## amorphous In-Ga oxide (In:Ga = 1:5), Ga atom (neighbours O at 1.82, 1.82, 1.87 and 1.87 Å; nearest metal Ga at 2.88 Å; 3.35 Å from the defect) at interstitial H (charge +1; as a hydroxyl; nearest metals Ga at 2.5 Å, Ga at 2.6 Å, In at 2.7 Å, Ga at 3.2 Å and Ga at 3.4 Å)
r²SCAN results
remark: such values missed their lab check; a learned potential made the glass; includes a lasting rearrangement of the glass
⁷¹Ga NMR quadrupolar coupling parameter C_Q: -20.4 MHz
quadrupole asymmetry parameter η: 0.73

## formation of CH2OH* and H* from CH3OH* on the Mo(321) slab with Cp preadsorbed at a surface density of 2.4 nm⁻², surface cell area 1.67 nm²
RPBE//rev-vdW-DF2 results
remark: not checked against measurements; the layer has a lower arrangement that the search missed
energy of reaction with all species adsorbed separately: -0.05 eV

## bare InP(110) surface, C atom (in C2H5Zn; bonded to 3 H and C) of the adsorbed product of the step ZnEt2 → ZnEt* + Et*, coverage = 0.68/nm2
HSE06 ΔSCF on r2SCAN+rVV10 geometries results
remark: its lab check passed, but had no case like this; the product may have lower forms
binding energy Eb of the carbon 1s level with respect to the vacuum level of the surface without adsorbates (calibrated to one measured line): 289.62 eV

## bare GaN(10-10) surface, ordered monolayer of the amine C8H19N (R-NH2 → RNH2*, R = octyl), grafting density 3.04 molecules/nm², 1 per simulation cell
rev-vdW-DF2 results
remark: this kind of calculation missed its lab check; protons moved, so the layer isn't quite the equation's product
molecular layer thickness, taken as the vertical distance from the uncoated surface's top atom to the layer's top atom, H not counted: 7.0 Å